At the r²SCAN level, Ti2IrPt in P4/mmm shows a density of states at the Fermi level of 0.67 per eV per atom. At the r²SCAN level, CuIr2Ni in P4mm, no. 99 shows an average interband ε₂ between 800 and 2500 nm of 92.